Computed values

gas-phase reaction Si(SiH3)(NMe2)3 → Si(NMe2)3 + SiH3 by a collision-limit estimate on ωB97M(2)//PBE0-D3(BJ) (remark: not checked against measurements) -> log10(k∞,max/s⁻¹) at 200 °C -17.1, log10(k∞,max/s⁻¹) at 300 °C -10.9, log10(k∞,max/s⁻¹) at 400 °C -6.5
gas-phase dissociative electron attachment e⁻ + InCpCl2 → InCpCl + Cl⁻ by B2GP-PLYP-D3(BJ)//ωB97X-D3(BJ) (remark: not checked against measurements) -> reaction threshold energy from thermochemistry at 0 K 0.11 eV
polar orthorhombic (Pca21) Hf0.5Zr0.5O2 with Ge on 9.38% of the cation sites, stress-free, one quasi-random Zr15Hf14Ge3O64 cell, uniform polarization reversal with oxygen crossing the cation planes, through Pbcm by LDA (remark: not checked against measurements) -> activation barrier for ferroelectric switching 161.5 meV per formula unit, energy of the switched state relative to the initial state, with the dopant sites unchanged -0.4 meV per formula unit, spontaneous polarization P$_s$ (half the switched charge along c) 80.2 μC/cm2
wurtzite Al$_{0.67}$Sc$_{0.33}$N(0001) film sandwiched between two Rh(111) electrodes under short-circuit boundary conditions, 8 cation layers thick, ordered alloy with minority cations in zigzag chains, fcc Rh strained to match the film, abrupt interfaces, single domain by PBEsol on r2SCAN+rVV10 geometries (remark: the same calculation in r2SCAN+rVV10 missed its lab check; includes any change in the interface's bonding) -> n-type Schottky barrier for P away from the electrode relative to P toward it -0.09 eV
Ir(CH$_2$CHCH$_2$)(CO)$_3$* + H* → Ir(CO)$_3$* + CH$_3$CHCH$_2$* on the Si-terminated IrSi(011) surface (b < a < c) by r2SCAN+rVV10//rev-vdW-DF2 (remark: this method puts whole depositions too far uphill) -> reaction energy with each species adsorbed separately -0.86 eV
aqueous species MoO$_2$F(OH)$_3$³⁻, octahedrally coordinated, doublet spin state by ωB97M-V/SMD//B3LYP-D4 with 12 explicit outer waters -> total intrinsic atomic orbital (IAO) charge on the outer waters -0.98 e
CCHCC* → CHC* + C2* step on the Si-terminated PtSi(011) surface, indexed with b < a < c by optB88-vdW//rev-vdW-DF2 (remark: not checked against measurements) -> reaction energy with each species adsorbed separately 1.41 eV
Cu3Au-type Au$_3$Li, r²SCAN geometry by r2SCAN+SOC -> resistivity–mean free path product, constant-λ approximation 13.8 ×10⁻¹⁶ Ω m²
amorphous Si$_3$N$_4$ surface with 4.3 NH$_2$ nm⁻² and 4.3 NH nm⁻², MoO2Cl2 adsorbed on a full inhibitor layer of butylamine (bound by BuNH2 → C4H11N*; 1.7 per nm²), cell footprint 1.16 nm² by r2SCAN+rVV10 (remark: one patch of a glass that a learned potential made; the slab has a lower form) -> shortest O–H distance between the molecule and the surface (O in the molecule, H in the surface) 2.27 angstrom, minimum O(molecule)–H(inhibitor) distance 2.04 angstrom, shortest Mo–N distance between the molecule and the surface (Mo in the molecule, N in the surface) 2.22 angstrom, Mo height of the precursor above the pristine layer's top heavy atom -0.8 angstrom, net charge of the adsorbed molecule by Bader charge analysis -0.27 e
sublimation 1/2 Al2(C2H6NO)2(Et)4(s) → AlC6H16NO(g) (C2H6NO has SMILES NCC[O-]), molecular crystal, space group P21/c, Z = 2 in the primitive cell by rev-vdW-DF2 (remark: this method missed its lab check on differences between like compounds; this functional's sublimation energies depend on the pseudopotentials) -> vibrationless sublimation energy Δ$_{sub}$E at 0 K 152.8 kJ mol⁻¹, heat of sublimation at 298 K 147.5 kJ mol⁻¹
the gas-phase reaction CH2CHCHCCH2 → CH2CCHCCH + H2 by transition-state theory on ωB97M-V//PBE0-D3(BJ) with Lindemann falloff (remark: this method missed its lab check on main-group rates) -> base-10 logarithm of the reaction rate constant in s⁻¹ at 300 °C in N$_2$ at 100 Pa -19.6
clean W(110), reaction LaCp3 → C15H14La* + H* (by C-H scission; LaCp3 = tris(cyclopentadienyl)lanthanum), cell footprint 1.13 nm² by optB88-vdW//r2SCAN+rVV10 (remark: r2SCAN+rVV10 missed its lab check on barriers; crowded by its periodic images) -> ΔE$_{TS}$ (vs. separated reactants) -2.70 eV
Al$_3$Sc (L12, Cu3Au structure type), Σ5 (210)[001] symmetric tilt GB, Cu on Sc site, 1.12 nm² per solute atom by PBEsol (remark: not checked against measurements) -> free-surface minus interface segregation energy per solute atom (Rice-Wang, negative = embrittling), with the most stable site on either fracture surface 0.07 eV
transition state of the gas-phase reaction Si(CH3)2(N(CH3)2)2 + Si(OH)(OSiH3)3 → Si(CH3)2(N(CH3)2)(OSi(OSiH3)3) + HN(CH3)2, singlet path; second reactant: a molecular model of a lone silanol; surface modeled: silica by ωB97X-D3(BJ) -> distance between the H and N atoms of the bond being made 1.03 angstrom, MBO of the forming H–N bond 0.86
the gas-phase ligand exchange SiH2Cl2 + Zn(C2H5)2 → SiHCl2CH2CH3 + ZnH(C2H5) by transition-state theory with Eckart tunneling on PW6B95-D3(BJ)//ωB97X-D3(BJ) (remark: not checked against measurements) -> log10 of the high-pressure-limit rate constant (cm³ molecule⁻¹ s⁻¹) at 100 °C -29.1, log10 of the high-pressure-limit rate constant (cm³ molecule⁻¹ s⁻¹) at 200 °C -26.2, log10 of the high-pressure-limit rate constant (cm³ molecule⁻¹ s⁻¹) at 300 °C -24.3, log10 of the high-pressure-limit rate constant (cm³ molecule⁻¹ s⁻¹) at 400 °C -23.0
low-density a-InGaZnO$_4$ model with ρ = 5.24 g·cm⁻³, 10 O atoms (those within 4 Å of the defect) at an O vacancy holding one H (charge +1; as H on metal; the missing O was bonded to 2 In and 1 Ga; nearest metals Ga at 1.8 Å, In at 2.3 Å, In at 2.4 Å, Ga at 3.3 Å and In at 3.4 Å) by r2SCAN (remark: not checked against measurements; a learned potential made the glass; without the cell's charged background, about 0.2 eV higher per unit of positive charge) -> average O 1s XPS binding-energy shift (initial-state approximation, referenced to the same atoms without the defect) 0.16 eV
polar orthorhombic HfO$_2$ (space group 29) with cation-site Be at 6.25% and compensating O vacancies on 3.12% of the O sublattice, zero external stress, random alloy modelled by one Hf$_{30}$Be$_2$O$_{62}$ SQS by r2SCAN+rVV10 (remark: not checked against measurements) -> calculated energy band gap (counting any defect levels) 4.57 eV
gas-phase dissociative electron attachment e⁻ + Ru(NMe2)3 → Ru(NMe2)2⁻ + NMe2 by ωB97M-V//ωB97X-D3(BJ) (remark: not checked against measurements; a ground state's spin is unsure) -> reaction threshold energy from thermochemistry at 0 K 1.98 eV
scission of surface-bound Al(CH$_2$CHCH$_2$)(CH$_3$)$_2$ into surface-bound Al(CH$_2$CHCH$_2$)(CH$_3$) and CH$_3$ on the Al/Ni termination of NiAl(110) by harmonic transition-state theory on rev-vdW-DF2 (remark: this method missed its lab check on barriers) -> base-10 logarithm of the forward reaction rate constant in s⁻¹ at 200 °C 8.2, base-10 logarithm of the forward reaction rate constant in s⁻¹ at 300 °C 9.0, base-10 logarithm of the forward reaction rate constant in s⁻¹ at 400 °C 9.5, base-10 logarithm of the per-site reverse rate constant in s⁻¹ at 300 °C and unit coverages 9.4, log10 of the reactive sticking coefficient at 300 °C 0.0
otherwise H-covered GaN(0001), reaction NH3(g) + CH3* → NH2* + CH4(g) (exchange with a surface group; the molecule's H atom bonds to the surface group's C atom, and the rest of the molecule stays on the surface) at a surface In atom next to Ga, H on three top atoms in four, a neighbouring Ga bears H, 1.05 nm² cell by RPBE//r2SCAN+rVV10 (remark: not checked against measurements) -> barrier height referenced to the adsorbed state 1.48 eV, relative energy of the transition state (zero = separated reactants) 0.40 eV, barrier for the back reaction of the adsorbed products 0.85 eV
amorphous InGaZnO_x (In/Ga/Zn molar ratio 1/3/2), In atom (bonded to 5 O; 2.88 Å from the defect) at interstitial H (charge -1; as a hydroxyl; nearest metals Ga at 2.4 Å, Ga at 2.5 Å, Zn at 2.6 Å, Zn at 2.7 Å and In at 2.8 Å) by LAK on r2SCAN geometries (remark: such values missed their lab check, which had only other elements; a learned potential made the glass; metals trap two of the electrons, and in HSE06 such forms are almost never as stable as charge +1) -> ¹¹⁵In quadrupole coupling C_Q (eQV_zz/h) 80 MHz
orthorhombic (Pca2_1) Hf$_{0.5}$Zr$_{0.5}$O$_2$(001) ferroelectric capacitor with Ti-terminated TiN(111) electrodes at zero bias, 8 cation planes thick, ordered alloy, rock-salt TiN strained to fit the film, abrupt single-domain model, polarization counted from cubic fluorite, polarized from bottom to top, with one O vacancy between cation planes 7 and 8 from the bottom, on a site that is threefold in the bulk, one per 79 Å², neutral cell, planes counted from the interface that the polarization points away from by r2SCAN+rVV10 (remark: not checked against measurements; the film became distorted at an interface) -> average atoms-in-molecules (AIM) charge per cation in cation layer 7 2.44 e, average atoms-in-molecules (AIM) charge per cation in cation layer 8 1.79 e
Ce-doped m-Hf$_{0.5}$Zr$_{0.5}$O$_2$ (P21/c), 9.38 cat% Ce, zero external stress, random alloy modelled by one Zr$_{15}$Hf$_{14}$Ce$_3$O$_{64}$ SQS by HSE06 on r2SCAN+rVV10 geometries (remark: not checked against measurements) -> calculated energy band gap (counting any defect levels) 4.06 eV
gas-phase reaction Cr(CO)5(SMe2) → Cr(CO)5 + Me2S by a collision-limit estimate on PBE0-D3(BJ) (remark: not checked against measurements) -> log10(k∞,max/s⁻¹) at 200 °C 2.9, log10(k∞,max/s⁻¹) at 300 °C 5.7, log10(k∞,max/s⁻¹) at 400 °C 7.6